First-principles data

Sb2S2Se (R-3m) | PET-OMat-S+D3(BJ) (machine-learned potential) | formation enthalpy: -0.30 eV/atom